Calculated properties

With r2SCANh, we obtain for ordered ZnSn0.125Ge0.875TeO6 (P312, #149) a volume of 10.8 Å³/atom.
Calculations on a H interstitial defect in TlI-type SnS with a hydrogen-like model (on r2SCAN+rVV10's band mass) (remark: a hydrogen-like estimate) yield a defect's deepest level, from the nearer band edge of 0.00 eV and a defect's donor level, below the conduction-band bottom of 0.00 eV.